PBEsol, Reuss's bound at 300 K gives Ru$_2$Si$_2$Y (space group No. 139) a bulk modulus in the Reuss approximation at 300 K calculated with the PBEsol functional of 157.5 GPa.
r2SCAN, of the electrons alone, at long wavelengths gives Bi$_2$C$_4$O$_6$ (space group No. 12) a double refraction of 0.483 and a refractive index of 2.260.
anisotropic Eliashberg theory in PBEsol gives ThSnSb (space group P4/nmm) a T$_c$ (aniso. Eliashberg) of 0.8 K.
PBEsol predicts that Os2Be (space group I4/mmm) has a charge-current spin polarization P$_j$ (majority spin positive) of 0.0 %.